First-principles data

formula; space group; system; functional; result
tetragonal ordered GaP0.5As0.5; P-4m2, #115; on the lattice of Al2PAs; DFT (PBEsol); "hole mass (harmonic mean over directions) 0.135 m_e; shear modulus (Hill average) 47.45 GPa; Young's modulus (Hill average) 116.7 GPa; elastic constant C11 143.7 GPa; elastic constant C12 22.91 GPa"
monoclinic CuTe2I; P2_1/c, #14; +2.25% shear strain between [001] and [010]; r²SCAN+D3(BJ); "hole mass (harmonic mean over directions) 0.793 m_e; energy relative to the unstrained cell 0.669 meV/atom; shear stress 0.303 GPa"